Calculated properties

CH₃CHC* → CH₂CHC* + H* on the Al-terminated Al₃Ti(110) surface by harmonic transition-state theory on r2SCAN+rVV10//rev-vdW-DF2 (remark: the same calculation in rev-vdW-DF2 missed its lab check on barriers) -> log10 of the forward rate constant in s⁻¹ at 200 °C -0.4, log10 of the forward rate constant in s⁻¹ at 300 °C 2.0, log10 of the forward rate constant in s⁻¹ at 400 °C 3.7, log10 of the reverse rate constant in s⁻¹ at 300 °C, per site at unit coverages 4.3
reaction BC* → B* + C* on Ru/Si-terminated CsCl-type RuSi(110) by harmonic transition-state theory on RPBE//rev-vdW-DF2 (remark: the surface itself rearranges) -> log10 of the forward rate constant in s⁻¹ at 200 °C -1.0, log10 of the forward rate constant in s⁻¹ at 300 °C 1.4, log10 of the forward rate constant in s⁻¹ at 400 °C 3.2
PF* → F* + P* on Al/Co-terminated CoAl(110) by harmonic transition-state theory on r2SCAN+rVV10//rev-vdW-DF2 (remark: the same calculation in rev-vdW-DF2 missed its lab check on barriers; the saddle is mainly another motion than the bond's breaking; the slab's lower magnetic state isn't used) -> log10 of the forward rate constant in s⁻¹ at 200 °C 8.9, log10 of the forward rate constant in s⁻¹ at 300 °C 9.5, log10 of the forward rate constant in s⁻¹ at 400 °C 9.9, log10 of the reverse rate constant in s⁻¹ at 300 °C, per site at unit coverages 5.6
conversion of adsorbed CH₂CHCO and adsorbed oxygen into adsorbed CH₂CCO and adsorbed OH on Rh(111) by harmonic transition-state theory on rev-vdW-DF2 (remark: this method missed its lab check on barriers) -> 200 °C forward rate constant per site at unit coverages, log10(k/s⁻¹) -2.0, 300 °C forward rate constant per site at unit coverages, log10(k/s⁻¹) 0.9, 400 °C forward rate constant per site at unit coverages, log10(k/s⁻¹) 2.9, log10 of the reverse rate constant in s⁻¹ at 300 °C, per site at unit coverages 3.6
reaction AlCpCl* → Al(Cp)* + Cl* on Al/Rh-terminated RhAl(110) by harmonic transition-state theory on optB88-vdW//rev-vdW-DF2 (remark: the same calculation in rev-vdW-DF2 missed its lab check on barriers) -> log10 of the forward rate constant in s⁻¹ at 200 °C 8.9, log10 of the forward rate constant in s⁻¹ at 300 °C 9.8, log10 of the forward rate constant in s⁻¹ at 400 °C 10.5, log10 of the reverse rate constant in s⁻¹ at 300 °C, per site at unit coverages 9.4
c-[CCCH₂CH₂CH(O)CCHCH₂]* → CCHCH₂CCCH₂CH₂CHO* on Ir(211) by harmonic transition-state theory on optB88-vdW//rev-vdW-DF2 (remark: the same calculation in rev-vdW-DF2 missed its lab check on barriers) -> log10 of the forward rate constant in s⁻¹ at 200 °C 4.8, log10 of the forward rate constant in s⁻¹ at 300 °C 6.4, log10 of the forward rate constant in s⁻¹ at 400 °C 7.5, decadic logarithm of the backward rate coefficient in s⁻¹ at 300 °C 0.0
BH₃* → BH₂* + H* on Mo(321) by harmonic transition-state theory on optB88-vdW//rev-vdW-DF2 (remark: the same calculation in rev-vdW-DF2 missed its lab check on barriers) -> log10 of the forward rate constant in s⁻¹ at 200 °C 13.0, log10 of the forward rate constant in s⁻¹ at 300 °C 13.0, log10 of the forward rate constant in s⁻¹ at 400 °C 13.1, log10 of the reverse rate constant in s⁻¹ at 300 °C, per site at unit coverages 7.0, log10 of the probability of reaction per surface impingement from the gas at 300 °C 0.0
the reaction WBr5* + Zn* → WBr4* + ZnBr* on W(110) by harmonic transition-state theory on r2SCAN+rVV10//rev-vdW-DF2 (remark: the same calculation in rev-vdW-DF2 missed its lab check on barriers; only an estimate, as no saddle converged) -> 200 °C forward rate constant per site at unit coverages, log10(k/s⁻¹) 9.1, 300 °C forward rate constant per site at unit coverages, log10(k/s⁻¹) 9.7, 400 °C forward rate constant per site at unit coverages, log10(k/s⁻¹) 10.1, log10 of the reverse rate constant in s⁻¹ at 300 °C, per site at unit coverages 3.6
reaction Ti(cyclo[CCHCHCHCH])(N(CH3)2)3* → Ti(N(CH3)2)3* + cyclo[CCHCHCHCH]* on Si-terminated TiSi(210) (axes b < c < a) by harmonic transition-state theory on optB88-vdW//rev-vdW-DF2 (remark: the same calculation in rev-vdW-DF2 missed its lab check on barriers) -> log10 of the forward rate constant in s⁻¹ at 200 °C 1.9, log10 of the forward rate constant in s⁻¹ at 300 °C 3.7, log10 of the forward rate constant in s⁻¹ at 400 °C 4.9, log10 of the reverse rate constant in s⁻¹ at 300 °C, per site at unit coverages -0.2
fragmentation of adsorbed SiCl₃OH into SiCl₃ and OH adspecies on Si-terminated Mo₃Si(110) by harmonic transition-state theory on RPBE//rev-vdW-DF2 (remark: the barrier may be too low, as DFT didn't follow the whole path; DFT didn't follow the whole path; the reactant is unbound in this method, so this means little) -> log10 of the forward rate constant in s⁻¹ at 200 °C 5.5, log10 of the forward rate constant in s⁻¹ at 300 °C 6.6, log10 of the forward rate constant in s⁻¹ at 400 °C 7.4
TiI₄* dissociation into TiI₃* and I* on Si-terminated C54 TiSi₂(111) with 8.8 Si adatoms per nm², 1.36 nm² cell by harmonic transition-state theory on RPBE//rev-vdW-DF2 (remark: may be too fast, as any rise to the separated fragments isn't counted; the reactant is unbound in this method, so this means little) -> log10 of the forward rate constant in s⁻¹ at 200 °C 9.2, log10 of the forward rate constant in s⁻¹ at 300 °C 9.7, log10 of the forward rate constant in s⁻¹ at 400 °C 10.1
Cu(acac)2* + H* → Cu(acac)* + Hacac* on Cu(111), Hacac: acetylacetone (enol), acac: acetylacetonate by harmonic transition-state theory on optB88-vdW//rev-vdW-DF2 (remark: the same calculation in rev-vdW-DF2 missed its lab check on barriers; the saddle is only one stage's, and another may be higher; DFT didn't follow the whole path) -> 200 °C forward rate constant per site at unit coverages, log10(k/s⁻¹) 5.5, 300 °C forward rate constant per site at unit coverages, log10(k/s⁻¹) 6.7, 400 °C forward rate constant per site at unit coverages, log10(k/s⁻¹) 7.6, log10 of the reverse rate constant in s⁻¹ at 300 °C, per site at unit coverages 6.0
dissociation of adsorbed MoOCl₄ into adsorbed MoCl₄ and O on Mo/N-terminated β-Mo₂N(001) by harmonic transition-state theory on rev-vdW-DF2 (remark: this method missed its lab check on barriers; it probably has a faster way to split) -> log10 of the forward rate constant in s⁻¹ at 200 °C -2.3, log10 of the forward rate constant in s⁻¹ at 300 °C 0.4, log10 of the forward rate constant in s⁻¹ at 400 °C 2.3, log10 of the reverse rate constant in s⁻¹ at 300 °C, per site at unit coverages -1.5, log10 of the probability of reaction per surface impingement from the gas at 300 °C 0.0
reaction Al(N(CH3)2)(Me-amd)* → Al(N(CH3)2)* + Me-amd* on Al-terminated RuAl(100), Me-amd: N,N'-dimethylacetamidinate by harmonic transition-state theory on optB88-vdW//rev-vdW-DF2 (remark: the same calculation in rev-vdW-DF2 missed its lab check on barriers) -> log10 of the forward rate constant in s⁻¹ at 200 °C 9.8, log10 of the forward rate constant in s⁻¹ at 300 °C 10.5, log10 of the forward rate constant in s⁻¹ at 400 °C 11.0, log10 of the reverse rate constant in s⁻¹ at 300 °C, per site at unit coverages 7.6
cleavage of SiF₃N(CH₃)₂* into N(CH₃)₂* and SiF₃* on δ-Ni₂Si(100) terminated by Ni (axis convention b < a < c) by harmonic transition-state theory on RPBE//rev-vdW-DF2 (remark: DFT didn't follow the whole path) -> log10 of the forward rate constant in s⁻¹ at 200 °C 0.3, log10 of the forward rate constant in s⁻¹ at 300 °C 2.4, log10 of the forward rate constant in s⁻¹ at 400 °C 3.8, log10 of the reverse rate constant in s⁻¹ at 300 °C, per site at unit coverages 2.3, log10 of the probability of reaction per surface impingement from the gas at 300 °C -16.1
CH₂OH(a) → CH₂(a) + OH(a), IrAl(110), Al/Ir termination by harmonic transition-state theory on rev-vdW-DF2 (remark: this method missed its lab check on barriers) -> log10 of the forward rate constant in s⁻¹ at 200 °C 8.9, log10 of the forward rate constant in s⁻¹ at 300 °C 9.7, log10 of the forward rate constant in s⁻¹ at 400 °C 10.2, log10 of the reverse rate constant in s⁻¹ at 300 °C, per site at unit coverages 6.1